[r²SCAN] Al₂InBN₄ (space group P4̄2m, no. 111), at 7.5 GPa: lowest q = 0 optical phonon frequency ν_opt (minus sign if imaginary) = 216.7 cm^-1, orientation-averaged phonon thermal conductivity at 300 K = 58.03 W/m-K, 300 K lattice thermal conductivity (LTC) transverse to the c axis = 61.27 W/m-K, lattice thermal conductivity in the c direction at 300 K = 51.54 W/m-K, mean κ_lat of the monoisotopic crystal at T = 300 K = 58.62 W/m-K
[GGA-PBEsol] LuYO₃ (space group Pnma, no. 62), +4.5% biaxial strain in the (001) plane: lowest q = 0 optical phonon frequency ν_opt (minus sign if imaginary) = 69.04 cm^-1, relative permittivity εr (electronic contribution, averaged over directions) = 4.524, static refractive index n(0) averaged over directions = 2.127
[r²SCAN] In₇N₂P₄As (space group R3m, no. 160), -1.5% uniaxial strain along [11-20]: lowest q = 0 optical phonon frequency ν_opt (minus sign if imaginary) = 28.61 cm^-1
[GGA-PBEsol] Mg3ZrRh4 (space group P4/mmm): lowest q = 0 optical phonon frequency ν_opt (minus sign if imaginary) = 113.9 cm^-1, ρph(300 K) in the ab plane = 6.689 micro-ohm cm, c-axis electron-phonon resistivity at 300 K = 6.487 micro-ohm cm, electron-phonon mass enhancement parameter λ = 0.138, conduction-electron mean free path at 300 K = 20.81 nm
[PET-OMat-S (machine-learned potential)] MnGeN₂ (space group P6₃/mmc, no. 194): lowest q = 0 optical phonon frequency ν_opt (minus sign if imaginary) = 71.94 cm^-1
[r²SCAN] Ta₂AgLiO₆ (space group R3, no. 146): lowest q = 0 optical phonon frequency ν_opt (minus sign if imaginary) = 77.27 cm^-1, relative permittivity εr (electronic contribution, averaged over directions) = 5.161, static refractive index n(0) averaged over directions = 2.272, birefringence (ne − no) = -0.024
[HSE12] CdGaAlSSe3 (space group P1), +2% biaxial strain in the (001) plane, other dimensions held: lowest q = 0 optical phonon frequency ν_opt (minus sign if imaginary) = 66.86 cm^-1
[GGA-PBEsol] Pt₉NiMn₂ (space group P3̄m1, no. 164), +2.4% biaxial strain in the (0001) plane: lowest q = 0 optical phonon frequency ν_opt (minus sign if imaginary) = 75.58 cm^-1
[HSE] InGa₂Sb₂ (space group P3̄m1, no. 164): lowest q = 0 optical phonon frequency ν_opt (minus sign if imaginary) = 57.65 cm^-1
[r²SCAN] Heusler AlCo₂Ta, -2.25% biaxial strain in the (001) plane: lowest q = 0 optical phonon frequency ν_opt (minus sign if imaginary) = 206.1 cm^-1
[r²SCAN] Heusler InPd₂Mn, -0.75% biaxial strain in the (001) plane: lowest q = 0 optical phonon frequency ν_opt (minus sign if imaginary) = 108.5 cm^-1
[PET-OMAD-S (machine-learned potential)] SnKH (space group Ama2, no. 40): lowest q = 0 optical phonon frequency ν_opt (minus sign if imaginary) = 51.68 cm^-1
[GGA-PBEsol] RbYIn2I6 (space group R3): lowest q = 0 optical phonon frequency ν_opt (minus sign if imaginary) = 24.31 cm^-1, relative permittivity εr (electronic contribution, averaged over directions) = 4.752, static refractive index n(0) averaged over directions = 2.180
[GGA-PBEsol] Ta₂O₅ (space group C2/m, no. 12), +2% biaxial strain in the (100) plane: lowest q = 0 optical phonon frequency ν_opt (minus sign if imaginary) = 109.0 cm^-1, relative permittivity εr (electronic contribution, averaged over directions) = 3.709, static refractive index n(0) averaged over directions = 1.926 [experiment: unstrained Ta2O5 (phase not stated): electronic permittivity = 4.84 (from refractive index squared), refractive index = 2.27 (at 488 nm)]
[PET-MAD-S 1.6 (machine-learned potential)] Hg4Se3Te (space group P3m1): lowest q = 0 optical phonon frequency ν_opt (minus sign if imaginary) = 16.66 cm^-1
[r²SCAN+D3(BJ)] Pb₂ZnMgBr₈ (space group C2/m, no. 12), -3% uniaxial strain along [010]: lowest q = 0 optical phonon frequency ν_opt (minus sign if imaginary) = 29.01 cm^-1